First-principles data

Task: estimate the ωB97M-V//ωB97X-D3(BJ) result for the gas-phase dissociative ionization e⁻ + Ge(CH2tBu)Cl3 → Ge(CH2tBu)Cl2 + Cl⁺ + 2 e⁻ (remark: not checked against measurements).
Answer: thermochemical threshold energy at 0 K 16.95 eV